r2SCAN gives brittle cleavage parallel to the (101̄0) crystallographic plane of GaP (P6₃mc, no. 186) (B4 structure) (remark: this method missed its lab check; leaves out plastic flow and lattice trapping) a Griffith mode-I fracture toughness (lowest over the crack front's directions) of 0.478 MPa m^0.5 and a Griffith mode-I fracture toughness (highest over the crack front's directions) of 0.49 MPa m^0.5.
r2SCAN predicts that brittle cleavage parallel to the (101̄1) crystallographic plane of AlN (P6₃mc, no. 186) (B4 structure) (remark: this method missed its lab check; may depend on the slab's thickness; leaves out plastic flow and lattice trapping) has a Griffith mode-I fracture toughness of 1.56 MPa m^0.5.
r2SCAN gives brittle cleavage parallel to the (210) crystallographic plane of ZrC (Fm3̄m, no. 225) (remark: this method missed its lab check; leaves out plastic flow and lattice trapping) a Griffith mode-I fracture toughness (lowest over the crack front's directions) of 1.42 MPa m^0.5 and a Griffith mode-I fracture toughness (highest over the crack front's directions) of 1.43 MPa m^0.5.
r2SCAN gives brittle cleavage parallel to the (110) crystallographic plane of Al₃Zr (I4/mmm, no. 139) (D0_23 structure) (remark: this method missed its lab check; r2SCAN probably overstates the clean faces' magnetism; leaves out plastic flow and lattice trapping) a Griffith mode-I fracture toughness (lowest over the crack front's directions) of 0.87 MPa m^0.5 and a Griffith mode-I fracture toughness (highest over the crack front's directions) of 0.88 MPa m^0.5.
r2SCAN predicts that brittle cleavage parallel to the (100) crystallographic plane of Al₂Cu (I4/mcm, no. 140) (crystal structure: C16) (remark: this method missed its lab check; leaves out plastic flow and lattice trapping) has a Griffith mode-I fracture toughness (lowest over the crack front's directions) of 0.65 MPa m^0.5 and a Griffith mode-I fracture toughness (highest over the crack front's directions) of 0.72 MPa m^0.5.
r²SCAN+rVV10 predicts that cleavage on the (10-10) plane of ZrS2 (P-3m1) (1T polytype) (remark: this method missed its lab check; leaves out plastic flow and lattice trapping) has a Griffith mode-I fracture toughness (lowest over the crack front's directions) of 0.298 MPa m^0.5 and a Griffith mode-I fracture toughness (highest over the crack front's directions) of 0.424 MPa m^0.5.
r2SCAN predicts that brittle cleavage parallel to the (010) crystallographic plane of IrSi (Pnma, no. 62) (structure type MnP, cell edges c > a > b) (remark: this method missed its lab check; r2SCAN probably overstates the clean faces' magnetism; leaves out plastic flow and lattice trapping) has a Griffith mode-I fracture toughness (lowest over the crack front's directions) of 0.91 MPa m^0.5 and a Griffith mode-I fracture toughness (highest over the crack front's directions) of 0.97 MPa m^0.5.
r2SCAN gives cleavage on the (210) plane of SrO (Fm-3m) (remark: this method missed its lab check; may depend on the slab's thickness; leaves out plastic flow and lattice trapping) a Griffith mode-I fracture toughness (lowest over the crack front's directions) of 0.52 MPa m^0.5 and a Griffith mode-I fracture toughness (highest over the crack front's directions) of 0.53 MPa m^0.5.